Crystal, Case, Method, Remark, Standard deviation over sites of the formation energy (charge -1) [eV]
chlorine incorporated in place of oxygen in a low-density amorphous InGaZnO4 network (mass density 5.24 g/cm³), "Fermi level at the CB minimum, reservoirs ½Cl2 and ½O2", DFT (r2SCAN), "a learned potential made the glass; not checked against measurements; some of its traps are shallow in r2SCAN, and may ionise in a larger cell", 0.45